Q: What does ωB97M-V//r2SCAN+rVV10 give for the reaction Hf(HCOO)* + F* + HCOOH(g) → Hf(HCOO)2* + HF(g) at the added Hf atom (originally bonded to 6 F) on HfF4(100) with a single extra HfF4 formula unit (1.52 nm^2 surface supercell) (remark: not checked against measurements)?
A: The reaction energy of the ligand's uptake is -0.71 eV.

Task: estimate the rev-vdW-DF2//r2SCAN+rVV10 result for the reaction Y* + CF3COOH(g) → Y(CF3COO)* + H* (on O) at a top Y atom (originally bonded to 5 O) on bare bixbyite Y2O3(111) (1.94 nm² cell) (remark: not checked against measurements; a state may be metastable).
Answer: reaction energy of the ligand's uptake -2.76 eV

Q: What does HSE06-D3(BJ)//r2SCAN+rVV10 give for the reaction Hf(SCH3)3* + F* + CH3SH(g) → Hf(SCH3)4* + HF(g) at a top Hf atom (originally bonded to 6 F; already out on the surface, 6.3 Å from its lattice site) on fluorinated m-HfO2(-111), F areal density 18.3 × 10¹⁴ cm⁻² (on a reconstructed surface, cell area 1.31 nm²) (remark: not checked against measurements; includes a rearrangement of the surface; the surface has many rebuilt forms, and lower ones may exist; the surface is metastable, as it has a lower form)?
A: The reaction energy of the ligand's uptake is 0.61 eV.

Q: What does ωB97M-V//r2SCAN+rVV10 give for the reaction Ni(OCH3)* + F* + Si(CH3)3(OCH3)(g) → Ni(OCH3)2* + SiF(CH3)3(g) at a top Ni atom (originally bonded to 5 F) on NiF2 (110) (1.20 nm^2 surface supercell) (remark: not checked against measurements)?
A: The reaction energy of the ligand's uptake is -0.28 eV.